Calculated properties

We ran r²SCAN+rVV10 on CaSi5P5F2 (space group R3m) and found that its bulk elastic modulus is 44 GPa. We ran DFT (r2SCAN) on YbMgS2 (space group R-3m) and found that its bulk elastic modulus is 72 GPa.